Computed values

[GGA-PBE] MgPbSSe (No. 160): ΔEf = -0.89 eV/atom
[SevenNet-l3i5 (machine-learned potential)] alpha-manganese monotelluride (No. 194) (remark: not the ground state): ΔEf = -0.13 eV/atom; vs experiment: formation enthalpy -26.6 kcal/mol, or -0.577 eV/atom (298 K, calorimetry)
[SevenNet-0 (machine-learned potential)] MnTiZr (No. 74) (remark: doubtful: it relaxed to a cell whose proportions differ from the given one's by over 8%): ΔEf = -0.12 eV/atom
[SevenNet-0 (machine-learned potential)] MoReTe4 (No. 187) (remark: doubtful: it includes the strain energy of another functional's geometry): ΔEf = -0.14 eV/atom
[MACE-MPA-0 (machine-learned potential)] ZrTiCrN3 (P3m1) (remark: not the ground state): ΔEf = -1.29 eV/atom
[GGA-PBE] Mn2TlV (No. 225) (remark: doubtful: it includes the strain energy of another functional's geometry): ΔEf = 0.34 eV/atom
[PET-OMat-S (machine-learned potential)] AlGa2In2P5 (No. 160): ΔEf = -0.36 eV/atom
[GGA-PBE] CoCuPt (P63/mmc): ΔEf = 0.10 eV/atom
[PET-OMAD-S (machine-learned potential)] Pb3S8Si (No. 166): ΔEf = -0.15 eV/atom
[r²SCAN] cubic RbPbBr3 (Pm-3m): ΔEf = -1.53 eV/atom
[GGA-PBE] Ba2SrTi3O9 (Pmm2): ΔEf = -3.12 eV/atom
[DFT-LDA] MoO9W2 (No. 65) (remark: doubtful: it includes the strain energy of another functional's geometry): ΔEf = -2.35 eV/atom
[vdW-DF-cx] CdO8Sc4Zn (No. 216): ΔEf = -3.14 eV/atom
[GGA-PBEsol] Al2CS (No. 160): ΔEf = -0.45 eV/atom
[r2SCAN+rVV10] La2HfN2S2 (P-6m2) (remark: doubtful: it includes the strain energy of another functional's geometry): ΔEf = -1.73 eV/atom
[SCAN] CsAg2In2As3 (P-4m2) (remark: doubtful: it includes the strain energy of another functional's geometry): ΔEf = -0.22 eV/atom
[GGA-PBE] Ba3HfZr2O9 (P4/mmm): ΔEf = -3.32 eV/atom
[PBE+U] Fe7IrO12 (No. 12): ΔEf = -1.37 eV/atom
[LAK] BaMn3O9Sr2 (No. 164) (remark: not the ground state; doubtful: it includes the strain energy of another functional's geometry): ΔEf = -2.56 eV/atom
[WC] MgZnO2 (P3m1) (remark: doubtful: it includes the strain energy of another functional's geometry): ΔEf = -2.06 eV/atom
[PET-OMat-S (machine-learned potential)] CuNiRu2 (No. 166): ΔEf = 0.23 eV/atom
[AM05] HfN3VZr (No. 156) (remark: doubtful: it includes the strain energy of another functional's geometry): ΔEf = -1.75 eV/atom
[GGA-PBEsol] Ge7Sn (No. 8): ΔEf = 0.05 eV/atom
[GGA-PBE] Fe2In5Ti4 (No. 10): ΔEf = -0.21 eV/atom